Computed values

ZrO<sub>2</sub>:Cd (Pca2₁, 3.12% cation-site substitution, 1.56% of O sites vacant for charge balance), zero stress, one Zr<sub>31</sub>CdO<sub>63</sub> special quasirandom structure (SQS) / LDA / mean static permittivity (at fixed strain): 24.5 / static permittivity along the long axis a (at fixed strain): 21.2 / static permittivity along b (at fixed strain): 26.1 / static permittivity along the polar axis c (at fixed strain): 26.2
a-HfO<sub>2</sub> (6.7 OH/nm²), reaction MoO2Cl2 → MoO2Cl* + Cl* at a full inhibitor layer of butylphosphonic acid (bound by BuPO3H2 + OH* → PC4H10O3* + H2O; 3.3 per nm²), supercell area of 1.19 nm² / rev-vdW-DF2//r²SCAN+rVV10 (remark: not checked against measurements; an unconfirmed saddle; one patch of a glass that a learned potential made) / transition-state energy (relative to the separated reactants): 0.17 eV / activation barrier (from the adsorbed state): 0.68 eV / shift of the transition-state energy by the inhibitor (inhibited less uninhibited surface, each at its best site): 1.52 eV
gaseous TeOF2, name: difluorooxotellurium / ωB97M-V//ωB97X-D3(BJ) / O 2p share of the orbital emptied by vertical ionization: 79 % / F 2p share of the orbital emptied by vertical ionization: 8 % / Te 5s share of the orbital emptied by vertical ionization: 5 % / Te 5p share of the orbital emptied by vertical ionization: 5 % / root-mean-square radius of the orbital emptied by vertical ionization: 1.4 Å
a-Ta<sub>2</sub>O<sub>5</sub> (4.7 OH/nm²), reaction O-H* + Ru(EtCp)2 → O-Ru(EtCp)* + EtCpH (Ru(EtCp)2 = bis(ethylcyclopentadienyl)ruthenium) at a full inhibitor layer of bis(dimethylamino)dimethylsilane (bound by SiMe2(NMe2)2 + H* → SiC4H12N* + C2H7N; 3.1 per nm²), less one molecule per cell,, 1.27 nm² surface unit cell, gas-phase pressure of 10 Pa / transition-state theory on rev-vdW-DF2//r²SCAN+rVV10 (remark: not checked against measurements; no saddle was found; one patch of a glass that a learned potential made; the products lie above the transition state; the slab has a lower form; with estimated vibrations) / log10 of the reaction probability per collision (250 °C): -20.3
gaseous WOCl4(NHMe2)⁻, doublet, anion of: tetrachloro(dimethylamine)oxotungsten / ωB97X-D3(BJ) / zero-point energy: 2.854 eV
an O vacancy near the interface of amorphous HfO2 on amorphous SiO2, 1.2 Å into the amorphous HfO2 from interface 1, total charge 0, reaction: the O vacancy + H2 → 2 H on its cations / HISS (remark: one path at one site in one model; the H2 is bound to the site; may include a change elsewhere in the stack; not checked against measurements) / energy of the initial state relative to the neutral site alone and H2 in the gas: 0.58 eV / energy of the transition state relative to the neutral site alone and H2 in the gas: 0.80 eV / energy of the final state relative to the neutral site alone and H2 in the gas: -1.38 eV
the gas-phase dissociative electron attachment e⁻ + Ni(MeCp)F → NiF⁻ + MeCp / ωB97M-V//ωB97X-D3(BJ) (remark: not checked against measurements; a ground state's spin is unsure; an electronic state is unsure) / thermochemical threshold energy at 0 K: 2.06 eV
α-cristobalite SiO2(101) with 4.9 Si-H per nm², HfCl4 adsorbed, 1.63 nm² cell, gas at 10 Pa / transition-state theory on ωB97M-V//r²SCAN+rVV10 (remark: not checked against measurements) / log10 of the equilibrium fractional coverage by the intact molecule, ignoring reactions (250 °C): -8.8
amorphous In-Ga-Zn oxide (In:Ga:Zn = 4:1:1), In atom (bonded to 5 O; 3.70 Å from the defect) at interstitial H (charge -1; as a hydroxyl; nearest metals Ga at 2.5 Å, Zn at 2.7 Å, In at 2.7 Å, Zn at 3.1 Å and In at 3.2 Å) / LAK on r²SCAN geometries (remark: such values missed their lab check, which had only other elements; a learned potential made the glass; it may ionize in a larger cell; metals trap two of the electrons, and in HSE06 such forms are almost never as stable as charge +1) / quadrupole coupling C_Q of ¹¹⁵In: 83 MHz
H interstitial in an amorphous In-Ga mixed oxide (In:Ga = 1:1 by moles of metal), 180-atom cell, configuration 2 / r²SCAN + transition-state theory (remark: a learned potential made the glass; the activation energy is too high, to judge by measurements) / activation energy of the defect's diffusivity (charge +1, 100 to 400 °C): 1.21 eV / log10 of the diffusivity's Arrhenius prefactor in cm²/s (charge +1, 100 to 400 °C): -1.8
bare TiN (100) substrate, surface N atom (bonded to 5 Ti, and to Hf of the adsorbate; level with the adsorbate-free surface's top heavy atom) beside the adsorbed product of the step HfCl3* → HfCl2* + Cl* (earlier: HfCl4 dissociates at its bond to Cl), θ = 0.86 nm⁻² / PBEsol ΔSCF on r²SCAN+rVV10 geometries (remark: its lab check passed, but had no case like this; the product may have lower forms) / core-level N 1s binding energy (from the Fermi level, calibrated to one measured line): 397.61 eV / core-level N 1s binding-energy shift (relative to the substrate's own line): 0.18 eV
amorphous In-Ga-Zn oxide (In:Ga:Zn = 2:1:2), In atom (bonded to 6 O; 3.74 Å from the defect) at an O vacancy (charge +2; the missing O was bonded to 3 In and 1 Zn; nearest metals In at 2.1 Å, Zn at 2.1 Å, In at 2.3 Å, In at 2.7 Å and In at 3.3 Å) / r2SCAN (remark: such values missed their lab check, which had only other elements; a learned potential made the glass) / quadrupole coupling C_Q of ¹¹⁵In: 178 MHz / field-gradient asymmetry η: 0.80